Si, B substitutional adjacent to interstitial Cr, charge +1, Cs but nearly C3v symmetry, local vibrational mode: the highest of 2 | HSE06 at r²SCAN's lattice | vibrational wavenumber in the harmonic approximation using a cell with 64 sites and a single k point: 665 cm⁻¹
amorphous In-Ga-Zn oxide (In:Ga:Zn = 2:1:3), O atom (bonded to 1 Ga and 3 Zn; 2.52 Å from the defect) at interstitial H (charge -1; as H on metal; nearest metals Zn at 1.7 Å, In at 1.8 Å, Zn at 2.7 Å, Zn at 2.8 Å and Zn at 3.0 Å) | HSE06 on r²SCAN geometries (remark: such values missed their lab check; a learned potential made the glass; usually not the lowest form at this charge; includes a lasting rearrangement of the glass; the sign means little, as η is near 1) | C_Q (e²qQ/h) of ¹⁷O: 2.04 MHz
bare anatase TiO2(101), reaction ZrCl4 → ZrCl3* + Cl* (dissociative adsorption), 1.16 nm² cell | transition-state theory on HSE06-D3(BJ)//r²SCAN+rVV10 (remark: r2SCAN+rVV10 missed its lab check on barriers; a higher saddle may lie on the way) | log10 of the first-order rate constant in s⁻¹ for barrier crossing from the adsorbed state at 100 °C: 0.4 | log10 of the first-order rate constant in s⁻¹ for barrier crossing from the adsorbed state at 200 °C: 3.2 | log10 of the first-order rate constant in s⁻¹ for barrier crossing from the adsorbed state at 300 °C: 5.1 | log10 of the first-order rate constant in s⁻¹ for barrier crossing from the adsorbed state at 400 °C: 6.4
hydroxylated HfO$_{2}$ (monoclinic) ($\bar{1}$11), 2.3 terminal + 2.3 bridging OH/nm^2, reaction W(CO)6 → W(CO)5* + CO (neutral ligand's displacement), 1.31 nm² surface cell | rev-vdW-DF2//r²SCAN+rVV10 (remark: not checked against measurements) | reaction energy with both reactants and products at infinite separation: 0.30 eV | reaction energy ΔE, separated reactants → adsorbed products (before desorption): -0.03 eV | energy cost of desorbing the gaseous product from the surface: 0.34 eV
a-Al$_{2}$O$_{3}$ on monolayer MoS$_{2}$, added F atom (bonded to 2 Al at 1.77 to 2.04 Å with an angle of 126°; 2.0 Å into the amorphous Al2O3 from the interface) at an O dangling bond (backed by two Al) with F in place of the O (charge 0; 2.0 Å into the amorphous Al2O3 from the interface) in a stack | PBEsol ΔSCF on HSE06+D3(BJ) geometries (remark: atoms' shifts narrowly missed their lab check; one small model of the interface) | F 1s BE with respect to the VBM of monolayer MoS$_{2}$ (calibrated to one measured peak): 684.97 eV
ordered Hf$_{0.5}$Zr$_{0.5}$O$_{2}$ (Cmmm), Be substituting for Hf, μ$_{i}$ = μ$_{i}$(pure element) for every species | HSE (remark: a hybrid suits this metal reservoir poorly; not checked against measurements) | defect formation enthalpy with the Fermi energy at midgap: 5.99 eV | thermodynamically stable charge state at E$_{F}$ = E$_{VBM}$ + E$_{g}$/2: -2 e | formation energy at the VBM for charge state -2: 11.35 eV
PbSe (Fm$\bar{3}$m), (110) cleavage, separated between two adjacent mixed Pb–Se layers, originally 2.18 Å apart | r²SCAN | unrelaxed E$_{sep}$ (opening δ = 1.05 Å): 0.561 J/m² | unrelaxed E$_{sep}$ (opening δ = 1.4 Å): 0.738 J/m² | unrelaxed E$_{sep}$ (opening δ = 1.9 Å): 0.909 J/m² | unrelaxed E$_{sep}$ (opening δ = 2.6 Å): 1.035 J/m² | unrelaxed E$_{sep}$ (opening δ = 3.6 Å): 1.103 J/m² | decohesion energy for complete rigid separation: 1.131 J/m²
amorphous indium zinc oxide with an atomic In:Zn ratio of 2:1, O atom (bonded to 4 In; 3.36 Å from the defect) at an O vacancy (charge 0; the missing O was bonded to 3 In; nearest metals In at 1.7 Å, In at 2.3 Å, In at 2.5 Å, In at 3.0 Å and In at 3.2 Å) | LAK on r²SCAN geometries (remark: such values missed their lab check; a learned potential made the glass; the structure isn't a minimum in HSE06) | C_Q (e²qQ/h) of ¹⁷O: 2.51 MHz
beta-Ga2O3 (C2/m), Ge on Ga's site next to Mg on Ga's site, charge +1, spin 1/2, on the Ga site with 4 O at a mean 1.84 Å and the Ga site with 6 O at a mean 2.00 Å, about C1 symmetry, nucleus: Mg with 6 O at 1.99 to 2.11 Å, part of the defect, 2.1 Å from the atom with the most spin | HSE | ²⁵Mg NQCC: -4.65 MHz | EFG asymmetry parameter η: 0.61 | spin density integrated over the atom's Voronoi cell: -0.003 electrons | site-projected net spin of s character (PAW sphere): -0.001 electrons | spin-up minus spin-down p occupation in the atom's PAW sphere: -0.001 electrons
amorphous-phase In$_{2}$O$_{3}$, O atom (bonded to 4 In; 3.31 Å from the defect) at an O vacancy with one H 2.1 Å away (charge -1; as H on metal; the missing O was bonded to 3 In; the metals nearest to the vacant site are In at 1.6 Å, In at 1.8 Å, In at 2.1 Å, In at 3.6 Å and In at 3.8 Å) | r²SCAN (remark: such values missed their lab check; a learned potential made the glass; it may ionize in a larger cell; metals trap two of the electrons, and in HSE06 such forms are almost never as stable as charge +1) | C_Q (e²qQ/h) of ¹⁷O: -1.84 MHz | EFG asymmetry parameter η: 0.86
ScAl (Pm-3m), Y migration by the vacancy mechanism, starting from Y on Al's site and a vacancy of Al, whose lowest pair has Y moved to Sc's site | RPBE on r²SCAN geometries (remark: the same calculation in r2SCAN missed its lab check; the whole cell distorts, so it may depend on the cell's size; an upper bound) | activation energy of diffusion at a fixed vacancy concentration: 2.23 eV
bimolecular gas-phase exchange Hf(CH$_{3}$)$_{2}$F$_{2}$ + Al(CH$_{3}$)$_{3}$ → Hf(CH$_{3}$)$_{3}$F + Al(CH$_{3}$)$_{2}$F | collision-limit rate theory on PW6B95-D3(BJ)//ωB97X-D3(BJ) (remark: not checked against measurements; no saddle was found, and the real rate may be far lower) | decadic logarithm of an upper limit on the reaction rate constant in cm³ per molecule per second at 100 °C in the high-pressure limit: -13.2 | decadic logarithm of an upper limit on the reaction rate constant in cm³ per molecule per second at 200 °C in the high-pressure limit: -12.2 | decadic logarithm of an upper limit on the reaction rate constant in cm³ per molecule per second at 300 °C in the high-pressure limit: -11.5 | decadic logarithm of an upper limit on the reaction rate constant in cm³ per molecule per second at 400 °C in the high-pressure limit: -11.0